Calculated properties

At the r2SCAN ΔSCF level, a vacancy of Se next to interstitial H in zinc-blende ZnSe (F-43m) (charge -1, atom: Se with 4 Zn at 2.43 to 2.86 Å, 3.7 Å from the defect) (remark: such values missed their lab check, which had only other elements) shows a Se 3d binding energy shift with respect to the pristine bulk of -0.53 eV, an initial-state term of ΔEB(Se 3d) (defective minus perfect crystal) of -0.46 eV and a screening contribution to the Se 3d binding-energy shift with respect to the pristine crystal of -0.07 eV. At the rev-vdW-DF2 level, CH3C(CH)(CH3)NH2* + O* -> CH3C(C)(CH3)NH2* + OH* on W (110) (remark: this method missed its lab check) shows an activation barrier from reactants adsorbed at infinite separation of 1.33 eV.